Within r2SCAN+rVV10, Rb2LiYAt6 in Fm-3m is found to have an average electron effective mass of 1.50 m_e. Within r2SCAN+rVV10, K3TeF in Pm-3m, no. 221 is found to have an average electron effective mass of 0.31 m_e. BaGa2Ge2O8 in C2/c, no. 15 was studied in r²SCAN, where its average electron effective mass equals 0.42 m_e. Re4Si7 in Cm was studied in r²SCAN, where its average electron effective mass equals 0.46 m_e. Cs3AuS2 in R-3c, no. 167 was studied in r2SCAN+rVV10, where its average electron effective mass equals 0.57 m_e. C6H13N15O5 in P-1, no. 2 was studied in r2SCAN+rVV10, where its average electron effective mass equals 22.00 m_e. Zn2CoTa2O8 in C2/c, no. 15 was studied in r2SCAN+U, where its average electron effective mass equals 4.20 m_e. C26H18Cl6N2O2 in P-1, no. 2 was studied in r2SCAN+rVV10, where its average electron effective mass equals 36.00 m_e. Within r²SCAN, Nb3AsP6O24 in R3, no. 146 is found to have an average electron effective mass of 8.00 m_e. RbLiPbCl6 in P312 was studied in r2SCAN+rVV10, where its average electron effective mass equals 1.50 m_e. Within r²SCAN, LiMnPaS4 in Imma, no. 74 is found to have an average electron effective mass of 6.40 m_e. Mg3PN in P21/m, no. 11 was studied in r²SCAN, where its average electron effective mass equals 0.28 m_e. Within r2SCAN+rVV10, Ba6RhAs2Br3 in C2/m, no. 12 is found to have an average electron effective mass of 2.10 m_e. Hg2CdTe2S in Cmc21 was studied in r2SCAN+rVV10, where its average electron effective mass equals 0.04 m_e. Within r²SCAN, Li2Sn(OH)6 in P21/c, no. 14 is found to have an average electron effective mass of 0.51 m_e. SrC2-II in C2/c was studied in r²SCAN, where its average electron effective mass equals 0.51 m_e.